Relaxed structures from a DFT study of Hf(NH2)(HF)F2 adsorbed on Hf/N-terminated HfN(100)

They can include metastable forms and reference structures, such as a clean host or a free molecule. Learned potentials proposed many of the starting structures, and made any amorphous part.

A slab (F3H3Hf41N41), relaxed in rev-vdW-DF2 with the first 40 atoms held:
88
Lattice="10.1277 0 0 0 10.1277 0 0 0 25" pbc="T T F"
N 0.01 0 6
Hf 5.074 0 6
N 3.048 1.013 6
Hf 8.112 1.013 6
Hf 1.023 2.026 6
N 6.087 2.026 6
Hf 4.061 3.038 6
N 9.125 3.038 6
N 2.035 4.051 6
Hf 7.099 4.051 6
Hf 0.01 5.064 6
N 5.074 5.064 6
Hf 3.048 6.077 6
N 8.112 6.077 6
N 1.023 7.089 6
Hf 6.087 7.089 6
N 4.061 8.102 6
Hf 9.125 8.102 6
Hf 2.035 9.115 6
N 7.099 9.115 6
Hf 0.01 0 8.265
N 5.074 0 8.265
Hf 3.048 1.013 8.265
N 8.112 1.013 8.265
N 1.023 2.026 8.265
Hf 6.087 2.026 8.265
N 4.061 3.038 8.265
Hf 9.125 3.038 8.265
Hf 2.035 4.051 8.265
N 7.099 4.051 8.265
N 0.01 5.064 8.265
Hf 5.074 5.064 8.265
N 3.048 6.077 8.265
Hf 8.112 6.077 8.265
Hf 1.023 7.089 8.265
N 6.087 7.089 8.265
Hf 4.061 8.102 8.265
N 9.125 8.102 8.265
N 2.035 9.115 8.265
Hf 7.099 9.115 8.265
Hf 5.069 0.024 10.525
Hf 8.104 1.02 10.526
Hf 1.054 2.037 10.527
N 2.033 4.052 10.545
Hf 7.071 4.051 10.526
Hf 0.031 5.055 10.524
Hf 3.062 6.046 10.53
Hf 6.077 7.075 10.521
Hf 9.122 8.105 10.515
Hf 2.044 9.126 10.517
N 0.012 0.006 10.551
N 3.053 1.009 10.566
N 6.088 2.029 10.556
Hf 4.06 3.047 10.633
N 9.131 3.041 10.553
N 5.07 5.056 10.568
N 8.117 6.072 10.564
N 1.028 7.092 10.555
N 4.06 8.101 10.562
N 7.092 9.113 10.551
Hf 10.123 -0.001 12.694
Hf 9.132 3.042 12.691
Hf 8.125 6.08 12.714
Hf 1.022 7.106 12.695
Hf 4.067 8.1 12.707
Hf 7.104 9.105 12.696
Hf 3.017 0.952 12.812
N 8.135 1.006 12.84
N 1.015 2.021 12.816
Hf 6.168 2.007 12.785
Hf 1.998 4.096 12.829
N 7.139 4.059 12.8
Hf 5.11 5.134 12.843
N 10.122 5.081 12.829
N 3.032 6.114 12.806
N 9.126 8.104 12.841
N 2.031 9.108 12.831
N 5.084 10.117 12.81
N 4.055 3.01 12.868
N 6.103 7.114 12.852
F 3.147 1.257 14.947
Hf 4.164 3.175 14.943
F 6.011 2.061 15.069
N 2.192 4.019 15.159
H 2.147 4.976 15.526
H 1.451 3.475 15.615
H 5.881 2.598 16.634
F 5.173 3.101 17.073

A slab (F3H3Hf41N41), relaxed in rev-vdW-DF2 with the first 40 atoms held:
88
Lattice="10.1277 0 0 0 10.1277 0 0 0 25" pbc="T T F"
N 0.01 0 6
Hf 5.074 0 6
N 3.048 1.013 6
Hf 8.112 1.013 6
Hf 1.023 2.026 6
N 6.087 2.026 6
Hf 4.061 3.038 6
N 9.125 3.038 6
N 2.035 4.051 6
Hf 7.099 4.051 6
Hf 0.01 5.064 6
N 5.074 5.064 6
Hf 3.048 6.077 6
N 8.112 6.077 6
N 1.023 7.089 6
Hf 6.087 7.089 6
N 4.061 8.102 6
Hf 9.125 8.102 6
Hf 2.035 9.115 6
N 7.099 9.115 6
Hf 0.01 0 8.265
N 5.074 0 8.265
Hf 3.048 1.013 8.265
N 8.112 1.013 8.265
N 1.023 2.026 8.265
Hf 6.087 2.026 8.265
N 4.061 3.038 8.265
Hf 9.125 3.038 8.265
Hf 2.035 4.051 8.265
N 7.099 4.051 8.265
N 0.01 5.064 8.265
Hf 5.074 5.064 8.265
N 3.048 6.077 8.265
Hf 8.112 6.077 8.265
Hf 1.023 7.089 8.265
N 6.087 7.089 8.265
Hf 4.061 8.102 8.265
N 9.125 8.102 8.265
N 2.035 9.115 8.265
Hf 7.099 9.115 8.265
Hf 5.06 0.01 10.526
Hf 8.137 1.024 10.525
Hf 4.031 3.033 10.532
Hf 7.114 4.041 10.525
Hf 0.021 5.032 10.531
Hf 3.038 6.058 10.523
N 1.022 7.089 10.548
Hf 6.085 7.09 10.514
Hf 9.13 8.114 10.52
Hf 2.031 9.141 10.521
N 0.012 0.002 10.557
N 3.041 1.018 10.563
Hf 1.023 2.031 10.628
N 6.085 2.027 10.56
N 9.13 3.033 10.559
N 2.033 4.049 10.552
N 5.078 5.059 10.553
N 8.117 6.078 10.556
N 4.055 8.097 10.555
N 7.096 9.12 10.553
Hf 6.086 2.025 12.708
Hf 5.087 5.065 12.698
Hf 8.108 6.095 12.703
Hf 1.023 7.09 12.688
Hf 4.065 8.086 12.701
Hf 7.085 9.115 12.699
Hf 3.123 0.972 12.795
N 8.09 1.002 12.8
N 4.082 3.045 12.818
Hf 9.05 3.083 12.806
Hf 2.063 4.107 12.842
N 10.125 5.091 12.815
N 3.059 6.096 12.827
N 6.086 7.089 12.838
N 9.115 8.086 12.831
N 2.049 9.092 12.798
Hf 10.105 10.064 12.797
N 1.02 2.017 12.882
N 7.081 4.062 12.862
N 5.089 10.117 12.862
F 0.1 0.093 14.947
Hf 0.93 2.02 14.996
N 2.038 3.902 15.096
H 2.968 3.806 15.52
H 1.532 4.617 15.633
F 10.06 2.435 16.794
F 1.92 1.346 17.097
H 1.044 1.792 17.351

A slab (F3H3Hf41N41), relaxed in rev-vdW-DF2 with the first 40 atoms held:
88
Lattice="10.1277 0 0 0 10.1277 0 0 0 25" pbc="T T F"
N 0.01 0 6
Hf 5.074 0 6
N 3.048 1.013 6
Hf 8.112 1.013 6
Hf 1.023 2.026 6
N 6.087 2.026 6
Hf 4.061 3.038 6
N 9.125 3.038 6
N 2.035 4.051 6
Hf 7.099 4.051 6
Hf 0.01 5.064 6
N 5.074 5.064 6
Hf 3.048 6.077 6
N 8.112 6.077 6
N 1.023 7.089 6
Hf 6.087 7.089 6
N 4.061 8.102 6
Hf 9.125 8.102 6
Hf 2.035 9.115 6
N 7.099 9.115 6
Hf 0.01 0 8.265
N 5.074 0 8.265
Hf 3.048 1.013 8.265
N 8.112 1.013 8.265
N 1.023 2.026 8.265
Hf 6.087 2.026 8.265
N 4.061 3.038 8.265
Hf 9.125 3.038 8.265
Hf 2.035 4.051 8.265
N 7.099 4.051 8.265
N 0.01 5.064 8.265
Hf 5.074 5.064 8.265
N 3.048 6.077 8.265
Hf 8.112 6.077 8.265
Hf 1.023 7.089 8.265
N 6.087 7.089 8.265
Hf 4.061 8.102 8.265
N 9.125 8.102 8.265
N 2.035 9.115 8.265
Hf 7.099 9.115 8.265
Hf 8.104 1.015 10.525
Hf 1.023 2.042 10.514
Hf 4.059 3.068 10.522
Hf 7.083 4.062 10.518
Hf 0.032 5.073 10.523
Hf 6.058 7.085 10.528
Hf 9.13 8.103 10.514
Hf 2.04 9.102 10.514
Hf 5.067 10.12 10.523
N 0.013 0.006 10.553
N 3.044 1.022 10.559
N 6.077 2.03 10.55
N 9.118 3.046 10.551
N 2.037 4.047 10.564
N 5.081 5.065 10.552
Hf 3.054 6.077 10.621
N 8.113 6.08 10.559
N 1.032 7.087 10.577
N 4.053 8.095 10.594
N 7.096 9.109 10.561
Hf 10.123 0.022 12.699
Hf 3.042 1.021 12.699
Hf 6.09 2.017 12.695
Hf 9.113 3.039 12.693
Hf 8.118 6.084 12.698
Hf 7.099 9.124 12.712
N 1.011 2.028 12.826
N 4.061 3.036 12.809
Hf 1.997 4.029 12.806
N 7.113 4.053 12.812
Hf 5.106 5.077 12.847
N 10.11 5.064 12.812
N 3.043 6.041 12.842
Hf 0.989 7.149 12.785
N 6.113 7.103 12.816
Hf 4.052 8.158 12.83
N 2.014 9.172 12.782
N 5.066 0.018 12.86
N 8.104 1.022 12.854
N 9.114 8.12 12.851
F 2.176 4.262 14.962
N 4.893 5.112 15.084
Hf 2.985 6.199 15.078
H 4.814 4.189 15.529
H 5.606 5.638 15.598
F 1.171 6.537 16.579
F 3.367 7.305 16.736
H 1.898 7.045 17.023

A slab (F3H3Hf41N41), relaxed in rev-vdW-DF2 with the first 40 atoms held:
88
Lattice="10.1277 0 0 0 10.1277 0 0 0 25" pbc="T T F"
N 0.01 0 6
Hf 5.074 0 6
N 3.048 1.013 6
Hf 8.112 1.013 6
Hf 1.023 2.026 6
N 6.087 2.026 6
Hf 4.061 3.038 6
N 9.125 3.038 6
N 2.035 4.051 6
Hf 7.099 4.051 6
Hf 0.01 5.064 6
N 5.074 5.064 6
Hf 3.048 6.077 6
N 8.112 6.077 6
N 1.023 7.089 6
Hf 6.087 7.089 6
N 4.061 8.102 6
Hf 9.125 8.102 6
Hf 2.035 9.115 6
N 7.099 9.115 6
Hf 0.01 0 8.265
N 5.074 0 8.265
Hf 3.048 1.013 8.265
N 8.112 1.013 8.265
N 1.023 2.026 8.265
Hf 6.087 2.026 8.265
N 4.061 3.038 8.265
Hf 9.125 3.038 8.265
Hf 2.035 4.051 8.265
N 7.099 4.051 8.265
N 0.01 5.064 8.265
Hf 5.074 5.064 8.265
N 3.048 6.077 8.265
Hf 8.112 6.077 8.265
Hf 1.023 7.089 8.265
N 6.087 7.089 8.265
Hf 4.061 8.102 8.265
N 9.125 8.102 8.265
N 2.035 9.115 8.265
Hf 7.099 9.115 8.265
Hf 8.112 1.011 10.514
Hf 1.032 2.036 10.524
Hf 4.059 3.071 10.532
Hf 7.084 4.061 10.524
Hf 0.038 5.077 10.532
N 5.074 5.067 10.549
N 1.024 7.087 10.531
Hf 6.059 7.076 10.534
Hf 9.14 8.092 10.528
Hf 2.038 9.082 10.532
Hf 5.066 10.117 10.525
N 0.016 0.001 10.558
N 3.048 1.014 10.554
N 6.081 2.025 10.555
N 9.123 3.044 10.557
N 2.037 4.051 10.558
Hf 3.047 6.077 10.612
N 8.112 6.076 10.557
N 4.06 8.103 10.557
N 7.101 9.107 10.555
Hf 0.01 0.011 12.704
Hf 3.05 1.012 12.696
Hf 6.09 2.009 12.698
Hf 9.114 3.036 12.699
Hf 8.117 6.077 12.698
Hf 7.113 9.114 12.699
N 5.082 0.011 12.839
N 8.113 1.011 12.841
N 1.016 2.013 12.838
N 4.068 3.024 12.824
Hf 2.003 3.997 12.791
N 7.115 4.041 12.832
Hf 5.121 5.04 12.832
N 10.121 5.048 12.81
Hf 0.975 7.115 12.799
N 6.103 7.096 12.826
N 9.107 8.114 12.838
Hf 4.087 8.16 12.791
N 2.034 9.137 12.81
N 3.046 6.079 12.925
H 1.172 7.014 14.777
F 2.149 4.235 14.99
F 3.982 7.901 14.992
N 4.922 5.139 15.117
Hf 2.951 6.126 15.162
H 4.928 4.215 15.56
H 5.665 5.685 15.565
F 2.561 6.317 17.042

A slab (F3H3Hf41N41), relaxed in rev-vdW-DF2 with the first 40 atoms held:
88
Lattice="10.1277 0 0 0 10.1277 0 0 0 25" pbc="T T F"
N 0.01 0 6
Hf 5.074 0 6
N 3.048 1.013 6
Hf 8.112 1.013 6
Hf 1.023 2.026 6
N 6.087 2.026 6
Hf 4.061 3.038 6
N 9.125 3.038 6
N 2.035 4.051 6
Hf 7.099 4.051 6
Hf 0.01 5.064 6
N 5.074 5.064 6
Hf 3.048 6.077 6
N 8.112 6.077 6
N 1.023 7.089 6
Hf 6.087 7.089 6
N 4.061 8.102 6
Hf 9.125 8.102 6
Hf 2.035 9.115 6
N 7.099 9.115 6
Hf 0.01 0 8.265
N 5.074 0 8.265
Hf 3.048 1.013 8.265
N 8.112 1.013 8.265
N 1.023 2.026 8.265
Hf 6.087 2.026 8.265
N 4.061 3.038 8.265
Hf 9.125 3.038 8.265
Hf 2.035 4.051 8.265
N 7.099 4.051 8.265
N 0.01 5.064 8.265
Hf 5.074 5.064 8.265
N 3.048 6.077 8.265
Hf 8.112 6.077 8.265
Hf 1.023 7.089 8.265
N 6.087 7.089 8.265
Hf 4.061 8.102 8.265
N 9.125 8.102 8.265
N 2.035 9.115 8.265
Hf 7.099 9.115 8.265
Hf 8.11 1.011 10.521
Hf 1.015 2.026 10.523
N 9.117 3.045 10.549
Hf 4.065 3.064 10.515
Hf 7.09 4.08 10.523
Hf 0.001 5.072 10.519
N 5.075 5.059 10.547
Hf 3.078 6.089 10.53
Hf 9.104 8.101 10.525
Hf 2.047 9.111 10.516
Hf 5.074 10.113 10.514
N 3.051 1.022 10.559
N 6.082 2.036 10.555
N 2.032 4.059 10.551
N 8.118 6.081 10.568
N 1.027 7.091 10.561
Hf 6.08 7.085 10.626
N 4.071 8.1 10.587
N 7.092 9.107 10.577
N 0.011 10.121 10.556
Hf 0.013 0.01 12.706
Hf 3.037 1.031 12.704
Hf 6.082 2.038 12.693
Hf 9.128 3.03 12.695
Hf 2.02 4.052 12.693
Hf 1.03 7.1 12.704
N 5.058 0.06 12.784
N 4.046 3.034 12.81
N 7.103 4.051 12.811
N 0.018 5.07 12.829
Hf 5.035 5.053 12.842
N 3.017 6.072 12.817
Hf 8.161 6.074 12.808
N 9.147 8.117 12.81
Hf 4.035 8.158 12.828
Hf 7.098 9.19 12.78
N 8.109 1.034 12.858
N 1.019 2.034 12.851
N 6.11 7.066 12.854
N 2.026 9.133 12.855
F 7.86 6.171 14.957
N 5.186 5.199 15.088
Hf 6.047 7.225 15.063
H 5.803 4.497 15.514
H 4.298 5.17 15.598
F 6.622 8.488 16.568
F 4.532 7.551 16.85
H 5.301 8.144 17.1
